First-principles data

Formula & Symmetry & Case & Theory & Remark & Result \\
\hline
trigonal Nb$_2$VN$_3$ & No. 164 & start: r²SCAN & G0W0@r2SCAN & - & Fermi-level renormalisation factor Z from single-shot GW on r²SCAN 0.64; band narrowing at E$_F$ from r2SCAN to G0W0 -5 %; occupied band width W$_{occ}$ (G0W0 starting from r²SCAN) 8.78 eV \\
hexagonal Re$_3$OsN & No. 187 & - & r2SCAN & - & average volume per atom 13 Å3/atom \\
tetragonal LiPtSb & No. 131 & - & r2SCAN & - & density 9.13 g/cm^3; energy of cohesion 3.98 eV/atom; density of states at the Fermi level 0.15 per eV per atom \\
rhombohedral Fe$_6$Co$_2$Al & No. 148 & - & r2SCAN & - & calculated bandgap 0.0 eV \\
hexagonal Cd$_2$Ga$_3$P$_3$Se$_2$ & No. 194 & - & r2SCAN+rVV10 & - & density 4.95 g/cm^3; energy relative to competing phases 333 meV per atom; energy of cohesion 3.05 eV/atom; density of states at the Fermi level 0.46 per eV per atom \\
rhombohedral B$_6$Sb(10-11) surface & No. 166 & - & r2SCAN+rVV10 & - & surface energy per unit area 1.8 J/m^2 \\
monoclinic Ni$_5$Fe$_6$TiO$_{16}$ & No. 10 & - & r2SCAN+U & - & net magnetization 0.0 μB per atom \\
SnSb4Se4 & P-3m1 & - & optB86b-vdW & - & calculated bandgap 0.0 eV \\
orthorhombic Ba$_2$HgSb$_2$ & No. 72 & - & r2SCAN & - & density 6.20 g/cm^3; energy relative to competing phases 28 meV per atom; energy of cohesion 2.94 eV/atom \\
tetragonal LiNiO$_2$ & No. 141 & - & r2SCAN+U & - & G 87 GPa; elastic modulus 216 GPa \\
rock salt MgSe & - & - & r2SCAN+rVV10 & - & relative energy of the zinc-blende phase 24 meV per atom \\
tetragonal Ir$_2$MoO$_6$(103) surface & No. 136 & - & r2SCAN & - & WF 5.0 eV \\
monoclinic GeSb$_2$Se$_7$ & No. 14 & - & r2SCAN+rVV10 & - & average volume per atom 29 Å3/atom \\
orthorhombic CrNiC & No. 62 & - & r2SCAN & the magnetic order is undecided & net magnetization 0.0 μB per atom \\
Y2TiAl & P3 & - & r2SCAN & - & ΔH$_f$ -0.2 eV/atom \\
LiCu3MnTeO6 & C2 & start: HSE06 & G0W0@HSE06 & - & bandgap from single-shot GW on top of HSE06 2.59 eV; smallest direct QP gap between same-spin bands from one-shot GW on HSE06 2.59 eV; CBM exchange splitting (G0W0, HSE06 starting point) 0.00 eV; VBM spin splitting (G0W0, HSE06 starting point) 0.00 eV \\